cubic TiNF [F4̄3m, no. 216], in the HfNF lattice by GW (G₀W₀@LDA) → calculated electronic band gap 2.38 eV
InGaAlAs3 [Cm], +1% uniaxial strain along [001], other dimensions held by HSE06@PBE → calculated electronic band gap 1.20 eV
tetragonal Li₂MnCoP₂ [P4̄m2, no. 115], under biaxial strain of +0.5% in the (001) plane by PBE+rVV10L → calculated electronic band gap 0.00 eV
cubic RbKPtI₆ [F4̄3m, no. 216], +1.5% strain applied along the [111] axis by HSE06@PBE → calculated electronic band gap 0.97 eV
rhombohedral Hg₅SSe₂Te₂ [R3m, no. 160] by revPBE → calculated electronic band gap 0.00 eV
pyrophanite (MnTiO₃) [R3̄, no. 148], under biaxial strain of -4.5% in the (0001) plane by HSE06 → calculated electronic band gap 2.67 eV
tetragonal Ag₂CdSiSe₄ [I4̄, no. 82] by PBEsol → calculated electronic band gap 0.59 eV
trigonal In₃GaTeSe₃ [P3m1, no. 156], +2% strain applied along the [112̄0] axis by GW (G₀W₀@PBE) → calculated electronic band gap 0.63 eV
HfVSe₄, free-standing 2D crystal by HSEsol → calculated electronic band gap 0.00 eV
cubic ordered Ge₀.₁₂₅Si₀.₈₇₅ [P4̄3m, no. 215], -3.6% equibiaxial strain in (001), other strain components zero by HSE06 → calculated electronic band gap 0.85 eV
tetragonal Sr₂IrNiO₆ [I4/m, no. 87] by optB88-vdW → calculated electronic band gap 0.00 eV
GaTe, sheet by PBEsol → calculated electronic band gap 1.41 eV
trigonal Pb₅SiC₂ [P3m1, no. 156], under biaxial strain of +0.75% in the (0001) plane by PBEsol → calculated electronic band gap 0.00 eV
rhombohedral CdSnO₃ [R32, no. 155] by PBE0@PBE → calculated electronic band gap 2.75 eV; vs experiment: CdSnO3 (perovskite): band gap = 3.0 eV
monoclinic Si [C2/m, no. 12] by optB86b-vdW → calculated electronic band gap 0.27 eV; vs experiment: Si (Fd-3m): band gap = 1.1 eV (bulk)
calcite-type NiCO₃, strained +3% in shear between [112̄0] and [11̄00] by mBJ → calculated electronic band gap 5.17 eV